First-principles data

With PBEsol, we obtain for La₃Ga₂ in I4/mmm a product of resistivity and electron mean free path along the c direction of 24.07 10⁻¹⁶ Ω m².
With HSE06, we obtain for CdRh₂ in Fd3̄m an average volume per atom of 16.1 Å^3/atom.
Calculations on ordered Mg₀.₅Zn₀.₅S in I4̄2d with LDA yield an average volume per atom of 20.1 Å^3/atom.
Calculations on ZrNbTa₂Ge₂ in P4mm with HSEsol yield an electronic density of states near the Fermi level (within about 0.2 eV) of 0.312 states/eV per atom, a C11 of 217.2 GPa, a C12 of 246.2 GPa, a C13 of 94.32 GPa, a C33 of 387.7 GPa and a C44 of 49.96 GPa.